formula & system & theory & remark & result \\
\hline
amorphous InGaZnO4 (cooled at 270 K/ps) & In atom (bonded to 5 O; to 6 O without the defect; 2.54 Å from the defect) at an O vacancy with one H 4.0 Å away (charge -1; as H on metal; the missing O was bonded to 2 In and 1 Ga; the metals nearest to the vacant site are Zn at 1.7 Å, In at 2.0 Å, In at 2.5 Å, Zn at 3.0 Å and Ga at 3.5 Å) & LAK on r²SCAN geometries & such values missed their lab check, which had only other elements; a learned potential made the glass; it may ionize in a larger cell; metals trap two of the electrons, and in HSE06 such forms are almost never as stable as charge +1 & quadrupole coupling C_Q of ¹¹⁵In 205 MHz \\
amorphous multicomponent oxide with In, Ga and Zn cations in a mole ratio of 5:1:6 & In atom (bonded to 6 O; 2.87 Å from the defect) at interstitial H (charge +1; as a hydroxyl; nearest metals Zn at 2.4 Å, Zn at 2.4 Å, In at 2.6 Å, Ga at 2.7 Å and In at 2.9 Å) & DFT (r2SCAN) & such values missed their lab check, which had only other elements; a learned potential made the glass & quadrupole coupling C_Q of ¹¹⁵In -99 MHz; field-gradient asymmetry η 0.88 \\
amorphous In-Ga-Zn oxide (In:Ga:Zn = 3:2:1) & In atom (bonded to 6 O; 3.94 Å from the defect) at an O vacancy holding one H (charge -1; as H on metal; the missing O was bonded to 2 In and 1 Ga; nearest metals Ga at 1.7 Å, In at 1.8 Å, In at 2.2 Å, Ga at 3.1 Å and Ga at 3.4 Å) & HSE06 on r²SCAN geometries & such values missed their lab check, which had only other elements; a learned potential made the glass; it may ionize in a larger cell; metals trap two of the electrons, and in HSE06 such forms are almost never as stable as charge +1 & quadrupole coupling C_Q of ¹¹⁵In 151 MHz \\
amorphous form of In$_{2}$O$_{3}$ & In atom (bonded to 5 O; 3.66 Å from the defect) at interstitial H (charge +1; as a hydroxyl; nearest metals In at 2.6 Å, In at 2.6 Å, In at 2.6 Å, In at 2.7 Å and In at 2.8 Å) & DFT (r2SCAN) & such values missed their lab check, which had only other elements; a learned potential made the glass & quadrupole coupling C_Q of ¹¹⁵In -219 MHz; field-gradient asymmetry η 0.07 \\
amorphous indium gallium oxide with an atomic In:Ga ratio of 2:1 & In atom (bonded to 5 O; 3.79 Å from the defect) at an O vacancy holding two H (charge +2; as one H on metal and a hydroxyl; the missing O was bonded to 2 In and 1 Ga; nearest metals Ga at 1.9 Å, In at 2.2 Å, In at 2.2 Å, In at 3.4 Å and In at 3.7 Å) & DFT (r2SCAN) & such values missed their lab check, which had only other elements; a learned potential made the glass; the sign means little, as η is near 1 & quadrupole coupling C_Q of ¹¹⁵In 355 MHz; field-gradient asymmetry η 0.95 \\
amorphous indium zinc oxide with an atomic In:Zn ratio of 2:1 & In atom (bonded to 5 O; 2.76 Å from the defect) at an O vacancy holding two H (charge 0; as two H on metals; the missing O was bonded to 4 In; nearest metals In at 1.9 Å, In at 2.1 Å, In at 2.4 Å, In at 2.6 Å and In at 3.4 Å) & DFT (r2SCAN) & such values missed their lab check, which had only other elements; a learned potential made the glass & quadrupole coupling C_Q of ¹¹⁵In -198 MHz; field-gradient asymmetry η 0.38 \\
amorphous indium zinc oxide with an atomic In:Zn ratio of 5:1 & In atom (bonded to 5 O; to 6 O without the defect; 3.15 Å from the defect) at an O vacancy (charge +2; the missing O was bonded to 4 In; nearest metals In at 2.1 Å, In at 2.4 Å, In at 2.6 Å, In at 3.1 Å and In at 3.1 Å) & LAK on r²SCAN geometries & such values missed their lab check, which had only other elements; a learned potential made the glass & quadrupole coupling C_Q of ¹¹⁵In 337 MHz \\
amorphous indium zinc oxide with an atomic In:Zn ratio of 1:2 & In atom (bonded to 6 O at 2.13 to 2.42 Å), pristine, quenched model 7 & r²SCAN with semicore states & such values missed their lab check, which had only other elements; a learned potential made the glass; the sign means little, as η is near 1 & quadrupole coupling C_Q of ¹¹⁵In -199 MHz \\
amorphous multicomponent oxide with In, Ga and Zn cations in a mole ratio of 10:1:1 & In atom (bonded to 5 O; 2.83 Å from the defect) at interstitial H (charge -1; as a hydroxyl; nearest metals In at 2.7 Å, In at 2.8 Å, In at 2.8 Å, In at 3.0 Å and In at 3.0 Å) & LAK on r²SCAN geometries & such values missed their lab check, which had only other elements; a learned potential made the glass; metals trap two of the electrons, and in HSE06 such forms are almost never as stable as charge +1; includes a lasting rearrangement of the glass & quadrupole coupling C_Q of ¹¹⁵In 230 MHz \\
amorphous multicomponent oxide with In, Ga and Zn cations in a mole ratio of 2:3:1 & In atom (bonded to 5 O; to 4 O without the defect; 1.75 Å from the defect) at an O vacancy (charge +2; the missing O was bonded to 2 In and 1 Ga; nearest metals In at 1.7 Å, Ga at 2.1 Å, In at 2.5 Å, Ga at 2.8 Å and Zn at 3.0 Å) & HSE06 on r²SCAN geometries & such values missed their lab check, which had only other elements; a learned potential made the glass; includes a lasting rearrangement of the glass & quadrupole coupling C_Q of ¹¹⁵In 121 MHz \\
amorphous multicomponent oxide with In, Ga and Zn cations in a mole ratio of 3:1:1 & In atom (bonded to 5 O; 3.39 Å from the defect) at interstitial H (charge -1; as H on metal; nearest metals Ga at 1.8 Å, In at 1.9 Å, Zn at 3.0 Å, In at 3.4 Å and In at 3.4 Å) & LAK on r²SCAN geometries & such values missed their lab check, which had only other elements; a learned potential made the glass; usually not the lowest form at this charge & quadrupole coupling C_Q of ¹¹⁵In 222 MHz \\
amorphous multicomponent oxide with In, Ga and Zn cations in a mole ratio of 2:1:3 & In atom (with a share of the trapped electrons; neighbours O at 2.15, 2.24, 2.32 and 2.34 Å; nearest metal In at 3.35 Å; 1.91 Å from the defect) at an O vacancy (charge 0; the missing O was bonded to 3 In and 1 Zn; nearest metals In at 1.9 Å, Zn at 2.3 Å, In at 2.4 Å, In at 2.5 Å and Zn at 2.8 Å) & LAK on r²SCAN geometries & such values missed their lab check, which had only other elements; a learned potential made the glass; it may ionize in a larger cell & quadrupole coupling C_Q of ¹¹⁵In -199 MHz; field-gradient asymmetry η 0.22 \\
amorphous In-Ga-Zn oxide (In:Ga:Zn = 5:1:3) & In atom (bonded to 5 O at 2.07 to 2.20 Å), defect-free, quenched sample 5 & LAK on r²SCAN geometries & such values missed their lab check, which had only other elements; a learned potential made the glass & quadrupole coupling C_Q of ¹¹⁵In -171 MHz \\
amorphous indium gallium oxide with an atomic In:Ga ratio of 1:1 & In atom (bonded to 5 O; to 6 O without the defect; 2.70 Å from the defect) at an O vacancy (charge +2; the missing O was bonded to 3 In and 1 Ga; nearest metals In at 2.4 Å, In at 2.5 Å, Ga at 2.7 Å, In at 2.7 Å and Ga at 3.2 Å) & HSE06 on r²SCAN geometries & such values missed their lab check, which had only other elements; a learned potential made the glass; the structure isn't a minimum in HSE06 & quadrupole coupling C_Q of ¹¹⁵In -128 MHz \\
amorphous indium zinc oxide with an atomic In:Zn ratio of 1:1 & In atom (bonded to 5 O at 2.04 to 2.34 Å), pristine, quenched model 7 & r²SCAN with semicore states & such values missed their lab check, which had only other elements; a learned potential made the glass & quadrupole coupling C_Q of ¹¹⁵In -378 MHz \\
amorphous multicomponent oxide with In, Ga and Zn cations in a mole ratio of 4:1:1 & In atom (with a share of the trapped electrons; neighbours O at 2.15, 2.18, 2.24, 2.27 and 2.30 Å; nearest metal In at 2.86 Å; 3.89 Å from the defect) at interstitial H (charge -1; as a hydroxyl; nearest metals Zn at 2.4 Å, In at 2.6 Å, In at 2.7 Å, In at 3.0 Å and In at 3.3 Å) & LAK on r²SCAN geometries & such values missed their lab check, which had only other elements; a learned potential made the glass; metals trap two of the electrons, and in HSE06 such forms are almost never as stable as charge +1; includes a lasting rearrangement of the glass; the sign means little, as η is near 1 & quadrupole coupling C_Q of ¹¹⁵In 71 MHz; field-gradient asymmetry η 0.97 \\
amorphous In-Ga oxide (In:Ga = 3:1) & In atom (bonded to 5 O; 3.80 Å from the defect) at an O vacancy holding two H (charge 0; as two H on metals; the missing O was bonded to 4 In; nearest metals In at 2.2 Å, In at 2.2 Å, In at 2.2 Å, In at 2.4 Å and In at 3.7 Å) & LAK on r²SCAN geometries & such values missed their lab check, which had only other elements; a learned potential made the glass & quadrupole coupling C_Q of ¹¹⁵In 276 MHz \\